First-principles data

With rev-vdW-DF2, we obtain for CH2CHCHC adsorbed on Rh(100) a smallest bond length between C of the adsorbate and Rh of the surface of 2.05 Å, a smallest bond length between H of the adsorbate and Rh of the surface of 2.00 Å, a length of the longest C-C bond within the adsorbed species of 1.48 Å and a longest C-H bond length in the adsorbate of 1.14 Å.